Calculated properties

Q: What does DFT (r2SCAN) give for La on Al's site next to Zr on Al's site in alpha-Al2O3 (space group R-3c) (charge +1)?
A: The O Bader charge averaged over 3 atoms located 1.6 Å from the center of the defect is -1.53 e, the O Bader charge averaged over 3 atoms located 2.8 Å from the center of the defect is -1.57 e, the Al Bader charge averaged over 2 atoms located 3.1 Å from the center of the defect is 2.51 e, the O Bader charge averaged over 3 atoms located 3.1 Å from the center of the defect is -1.56 e, the O Bader charge averaged over 3 atoms located 4.2 Å from the center of the defect is -1.66 e and the O Bader charge averaged over 2 atoms located 5.7 Å from the center of the defect is -1.68 e.

Task: estimate the r2SCAN + harmonic transition-state theory result for interstitial He (He_i) diffusion in Ti (space group P63/mmc, #194) (along the fastest direction [001], He pressure of 1 bar, assuming a dilute solution and no compound formation) (remark: not checked against measurements).
Answer: log10 permeability in atoms/(m·s) at 100 °C -26.5, log10 permeability in atoms/(m·s) at 400 °C -7.0 and log10 permeability in atoms/(m·s) at 800 °C 2.2

Q: What does DFT (r2SCAN) give for GaN (P63mc) with B on 2.78% of the Ga sites (1.2×10²¹ cm⁻³) (periodic array of neutral dopants, at the undoped r2SCAN lattice, no spin-orbit coupling) (remark: not checked against measurements)?
A: The free carriers per dopant in the host bands is 0.00.

Q: What does DFT (r2SCAN) give for Zn interstitial at the Al-core 90° Shockley partial dislocation in AlAs (aluminum arsenide) (space group F-43m, #216) (Burgers vector 1/6⟨112⟩, line along ⟨110⟩, glide plane (111), core structure: glide set, with the double-period reconstruction, one defect per 16.1 Å of line) (remark: this method missed its lab check in Si; includes the potential of a charged line, which depends on the cell)?
A: The binding energy to the dislocation (positive = attractive) at a Fermi level 0.78 eV above the VBM is 1.67 eV and the binding energy to the dislocation (positive = attractive) at a Fermi level 1.29 eV above the VBM is 1.21 eV.

Task: estimate the ωB97M-V//r2SCAN+rVV10 result for the ligand transfer F* + WCl6 → Cl* + WFCl5, which hands Cl to a top Si atom (originally bonded to 3 O and 1 F) on low-cristobalite SiO2(101) with 4.9 F per nm² (periodic surface cell, 1.63 nm² in area) (remark: r2SCAN+rVV10 missed its lab check on barriers).
Answer: intrinsic barrier from the adsorbed state 1.72 eV, E_TS relative to the separated reactants 1.26 eV, reverse activation barrier relative to the adsorbed products 1.50 eV and largest cumulative energy rise from any state to a later one on the reaction and desorption pathway 1.72 eV

Task: estimate the B3LYP-D4/C-PCM result for the second transition state in the aqueous cleavage of the Si-C bond of SiF3-C6H5 (a cluster model of a low-k film, as made or after a plasma) by water (3 further explicit waters, in pure water, associative path; at this point: Si-C breaks and 3 H transfers).
Answer: r(Si–C_leaving) 1.965 Å and magnitude of the imaginary vibrational frequency 893 cm⁻¹

Task: estimate the DD-RSH-CAM result for Cd substituting for Si in β-Si3N4 (remark: this charge state isn't settled).
Answer: Cd–N nearest-neighbour bond length for charge +1 2.03 Å, displacement of Cd from the lattice site in charge state +1 0.10 Å, Cd–N nearest-neighbour bond length for charge 0 2.03 Å and displacement of Cd from the lattice site in charge state 0 0.13 Å

Q: What does DFT (r2SCAN) give for a Ga vacancy near the interface of pseudomorphic In0.5Ga0.5As on InP(001) (5.2 Å into the In0.5Ga0.5As from interface 1, at a site bonded to 4 As, Fermi level at the VBM of In0.5Ga0.5As, against α-Ga) (remark: one site in one model; not checked against measurements)?
A: The E^f (q = -2) is 3.70 eV and the E^f (q = -3) is 4.09 eV.

Task: estimate the r2SCAN on HSE06 geometries result for Sr substituting for Al in wurtzite AlN (space group P63mc, #186) (charge 0, spin 1/2, about Cs symmetry, nucleus: N with 4 Al at 1.85 to 1.90 Å, 2.73 Å from the atom with the most spin, mean of 2 alike) (remark: in a test radical the isotropic part was over 25% off the all-electron value).
Answer: isotropic hyperfine parameter A_iso of ¹⁴N 4.89 MHz and ¹⁴N dipolar HFCC A_dip (A∥ = A_iso + 2A_dip) 3.30 MHz

Q: What does harmonic transition-state theory on r2SCAN+rVV10//rev-vdW-DF2 give for the reaction Ru(dmpd)2* → Ru(dmpd)* + dmpd* on Ru(0001) precovered with 3.8 NH per nm² (1.59 nm² cell, dmpd: 2,4-dimethylpentadienyl) (remark: the same calculation in rev-vdW-DF2 missed its lab check on clean surfaces' barriers; the path may rise further; only an estimate, as no saddle converged; may be too fast, as any rise to the separated fragments isn't counted)?
A: The log10 of the forward rate constant in s⁻¹ at 200 °C is 8.8, the log10 of the forward rate constant in s⁻¹ at 300 °C is 9.3 and the log10 of the forward rate constant in s⁻¹ at 400 °C is 9.7.

Q: What does RPBE//rev-vdW-DF2 give for MoCl5 adsorbed on Si-terminated Mo3Si(110) precovered with 5.9 CH3 per nm² (1.35 nm² cell) (remark: the same calculation in rev-vdW-DF2 missed its lab check on clean surfaces; the layer rearranges into a higher form than its reference, and a lower one may exist; it may split as it lands)?
A: The adsorption energy difference from the bare surface (positive if weaker) is 2.92 eV.

Q: What does HSE06 (partly with r2SCAN force constants) + T-matrix and Boltzmann transport give for Ti substituting for Ga in zinc blende GaAs (1 × 10^20 defects per cm^3, each with charge -1 and 2 unpaired electrons, no phonon scattering by free carriers) (remark: the same calculation in r2SCAN missed its lab check on dopants that give free carriers; leaves out scattering by the defect's spin or reorientation; from a small supercell, whose images affect the defect strongly)?
A: The lattice thermal conductivity at 300 K with defect scattering from the mass difference only is 44.0 W/m-K.

Q: What does HSE06 on r2SCAN geometries give for a Ga atom (bonded to 4 O; 2.24 Å from the defect) at interstitial H (charge -1; as H on metal; nearest metals Ga at 1.7 Å, Zn at 1.8 Å, Ga at 2.2 Å, Zn at 3.0 Å and Ga at 3.1 Å) in Ga-Zn-O in the amorphous phase (Ga:Zn at. ratio 2:1) (remark: such values missed their lab check; a learned potential made the glass; usually not the lowest form at this charge)?
A: The ⁷¹Ga quadrupolar coupling constant C_Q is -14.6 MHz.

Task: estimate the DFT (PBEsol) result for Ruddlesden-Popper Sr4Ti3O10 with 1 Pb for Sr in 2 formula units (stress-free, space group P1, the ideal Ruddlesden-Popper cell's axes a ≤ b) (remark: not checked against measurements; includes local shifts around the defects).
Answer: avg. Ti polar shift ∥ a 0.004 Å, polar displacement parallel to b averaged over titanium sites 0.036 Å and mean Ti polar displacement ⟨u_c⟩ 0.007 Å

Task: estimate the rev-vdW-DF2 result for the band of the antisymmetric Zr-O stretch of O bonded to Hf and two Zr (mixed with the skeletal bend at Hf bonded to three Cl and three O; one mode per cell) at the reacting site after the step O-H* + HfCl4 → O-HfCl3* + HCl on hydroxyl-covered monoclinic ZrO2(001) with 7.5 bridged OH groups per nm² (computational cell 1.1 nm² in area) (remark: the product may have lower forms).
Answer: avg. bond length (stretching bonds) 2.056 Å

Task: estimate the PBEsol on rescaled r2SCAN geometries result for a Cl interstitial in Ti2CN (space group I41/amd, #141) (kick-out configuration with Cl on the C site, in equilibrium with 1 bar HCl and 1 bar H2, provided no compound precipitates) (remark: not checked against measurements; the lowest interstitial has a host atom off its site, which may take a high barrier to reach; in the undisturbed crystal it would dissolve less, bind to vacancies much more strongly and perhaps move faster; the small cell strains the interstitial, raising its energy).
Answer: log₁₀ c_eq (dissolved Cl atoms per host atom, T = 100 °C) -98.9, log₁₀ c_eq (dissolved Cl atoms per host atom, T = 400 °C) -57.1 and log₁₀ c_eq (dissolved Cl atoms per host atom, T = 800 °C) -37.6